First-principles data

r²SCAN, with a core hole predicts that Y₅Co₂B₆ (#166) (element: Y) has a mean Y 3d5/2 binding energy with a core hole of 155.45 eV and a range of the Y 3d5/2 binding energies over the sites of 0.32 eV.